Simulation summary

[r²SCAN molecular dynamics] initially clean Si(100)-p(2×2) (asymmetric dimers) with 8.5 Cl/nm² added, recoil ejection of SiCl3 from the surface, T = 0 K, supercell area 1.18 nm², outward normal recoil of the whole SiCl3 species, with its Si atom 1.35 Å deeper than the topmost atom and 1 Si–Si bond to the surface (remark: not checked against measurements; may be off, as the trajectory didn't conserve energy well): outward kinetic energy left to the SiCl3 once it has escaped (estimated after a recoil of 3.378 eV) = 0.11 eV